Formula, Space group, Theory, Remark, Energy of formation [eV/atom]
HgCdSeTe, P-4m2, LAK, doubtful: it includes the strain energy of another functional's geometry, -0.36